Within ωB97M-V//ωB97X-D3(BJ), the dissociative attachment process e + MoCl(CO)5 → Cl + Mo(CO)5⁻ in the gas phase (remark: not checked against measurements; far from the other functionals) is found to have a 0 K thermochemical limit for the reaction of 1.05 eV.
Within HSE06 on r²SCAN geometries, an In atom (bonded to 4 O and 1 H; to 5 O without the defect; 1.96 Å from the defect) at interstitial H (charge -1; as H on metal; nearest metals Zn at 1.7 Å, In at 2.0 Å, Zn at 2.7 Å, In at 2.8 Å and In at 3.2 Å) in amorphous In-Zn oxide (In:Zn = 2:1) (remark: such values missed their lab check, which had only other elements; a learned potential made the glass; usually not the lowest form at this charge) is found to have a ¹¹⁵In NQCC (C_Q) of -225 MHz.
Within DFT-LDA, Ce-substituted Pca2₁ ZrO2, 6.25% of cation sites ((111) film at -3% biaxial strain, one quasi-random Zr30Ce2O64 cell, uniform polarization reversal with the polar and spacer layers swapping roles) (remark: not checked against measurements) is found to have a barrier height for polarization switching of 7.9 meV per formula unit, a ΔE(reversed − initial), same dopant site occupancy of 0.0 meV per formula unit and a spontaneous polarisation along c, taken as half the switched charge of 56.2 μC cm⁻².
Within r2SCAN meta-GGA, Mg at the B position (Mg_B) in cubic boron monoarsenide (charge -1) is found to have an isotropic on-site force constant of Mg of 14.4 eV/Å².
Within PBEsol on r²SCAN geometries, a recoiling O atom in HfO2 (monoclinic baddeleyite structure, axes a < b < c, β = 99°, bonded to 3 Hf, 192-atom cell at 0 K, kicked about 3° off the line of one of its bonds, towards that neighbour, 3° from pointing at a bonded neighbour, 68° from the c axis, on a line that passes 0.1 Å from the Hf atom 2.0 Å ahead, one trajectory after a recoil of 35.7 eV) (remark: not checked against measurements; the pseudopotentials are a few % off in the closest collision) is found to have an excess potential energy ΔE_pot over the pristine lattice at the trajectory's highest-energy snapshot of 32.54 eV.
dissociative ionization of gas-phase CFBrI by electron impact to give CFI⁺ + Br + 2e⁻ was studied in ωB97M-V//ωB97X-D3(BJ) (remark: not checked against measurements), where its 0 K thermochemical limit for the reaction equals 11.29 eV.
Within scalar-relativistic CCSD(T), a two-atom system of uncharged Cr and Mo in free space (lowest electronic state found, classical scattering by the repulsive part of the potential, by centre-of-mass energy) (remark: not checked against measurements; less sure, as one determinant describes the pair poorly) is found to have a momentum-transfer cross section at 100 eV of 3.49 Å², a momentum-transfer cross section at 300 eV of 2.31 Å², a momentum-transfer cross section at 1000 eV of 1.34 Å² and a momentum-transfer cross section at 3000 eV of 0.693 Å².
Within r²SCAN+rVV10//rev-vdW-DF2, SiH2F2* → SiHF2* + H* on the Mo/Si-terminated (110) surface of tetragonal MoSi2 (remark: the same calculation in rev-vdW-DF2 missed its lab check; it probably has a faster way to split; the top lies below the separated reactants or products) is found to have an ETS − EIS, with the adsorbed reactant as initial state of 0.07 eV and a transition-state energy referenced to the vapour-phase reactant of -1.37 eV.
Within one-shot HSE06 on r²SCAN+rVV10 orbitals and geometries, a free-standing (010) film of 2 cation layers cut from polar orthorhombic (Pca21) Hf0.5Zr0.5O2 (polar axis c, Hf and Zr in alternate planes, with 2 H2O taken up on each face per 27 Å² cell) (remark: the same calculation in r2SCAN+rVV10 missed its lab check) is found to have a surface formation energy (mean of both faces, relative to the crystal and free H2O at 0 K) of -0.02 J/m2.
Within LC-ωPBE-D3(BJ)/SMD//B3LYP-D4, the aqueous cleavage of the Si-O bond of Si(OH)-O at a corner of the cage Si4O6, whose other corners bear H (a cluster model of SiO2) by HF (3 further explicit waters, etchant at 1 mol/L, associative path) (remark: this method missed its lab check) is found to have a ΔGRC relative to isolated reactants (T = 25 °C) of 24.1 kJ/mol, a Gibbs free energy of the first transition state (Si-F bond formation) relative to the separated reactants at 25 °C of 45.3 kJ/mol, a G_rel of the intermediate (adduct, 25 °C, separated reactants as reference) of 28.8 kJ/mol and a free energy of the product complex with respect to the isolated reactants at 25 °C of -57.0 kJ/mol.
The etch step H2O2(g) → H2O (near the surface, with no covalent bond to it) + O (on its neighbour Si and the site's own Si), with the surface's Si-Si (the named bond) parted (the first reaction of H2O2 near the Si-Si back bond of (*Si)3SiH) on Si(111) covered by 1 ML H (one per top Si atom) (1.15 nm² cell) was studied in r²SCAN+rVV10 (remark: a structure isn't fully relaxed), where its r‡(O-O), bond cleaved in the reaction equals 1.71 angstrom and its lower bound on the barrier's imaginary frequency along the reaction coordinate at the transition state equals 402 cm⁻¹.
An O atom (bonded to 3 In and 1 Ga; 2.64 Å from the defect) at an O vacancy holding one H (charge +1; as H on metal; the missing O was bonded to 2 In and 2 Ga; nearest metals Ga at 1.8 Å, Ga at 2.0 Å, In at 2.3 Å, In at 2.4 Å and Ga at 3.4 Å) in amorphous In-Ga-Zn oxide (In:Ga:Zn = 4:1:1) was studied in r2SCAN meta-GGA (remark: not checked against measurements; a learned potential made the glass; without the cell's charged background, about 0.2 eV higher per unit of positive charge; with the core hole its sign may differ), where its O 1s binding energy shift in the initial-state approximation, relative to the O mean in the pristine film equals 0.67 eV and its initial-state ΔBE(O 1s) vs. the same atom without the defect equals 0.34 eV.
Cr adsorbed on free-standing single-layer h-BN was studied in r²SCAN+rVV10 + spin-orbit coupling (remark: the electrons may not be bound; such values missed their lab check), where its E(0/-) - E_VBM equals 5.26 eV and its ε(0/-1) vs. vacuum equals -0.78 eV.
Within DD-PBE0, interstitial H in amorphous In-Zn oxide (In:Zn = 1:5) (remark: a learned potential made the glass; not checked against measurements; some of its traps are shallow in r2SCAN, and may ionise in a larger cell) is found to have a transition energy E(+1/-1), standard deviation over sites of 0.21 eV and a spread (1σ) of the +1/-1 defect transition level over sites, once any downhill hop has occurred in each charge state of 0.25 eV.
the aqueous conversion of [Bi(H2PO4)(OH)(H2O)4]⁺ (pentagonal pyramidal, singlet, ligand bound by 1 phosphoryl O, protonated at phosphoryl O ×2) to [Bi(H2PO4)(OH)(H2O)3]⁺ (square pyramidal, singlet, ligand bound by 1 phosphoryl O, protonated at phosphoryl O ×2) (balanced by liquid water; ligand, in any protonation state: phosphate) was studied in LC-ωPBE-D3(BJ)/SMD//B3LYP-D4 with no outer waters (remark: not checked against measurements), where its standard ΔG at 25 °C equals -4.0 kJ/mol.
Within r²SCAN+rVV10, the reaction 2 P (top layer) → P2(g) + a dimer vacancy (desorption of a group V dimer) at the two atoms of one dimer (bare P and bare P) on adsorbate-free P-terminated Si(001) surface with 2×1 periodicity (2.36 nm² cell) (remark: not checked against measurements; for the first to leave a perfect terrace) is found to have a reaction energy including product desorption of 5.81 eV.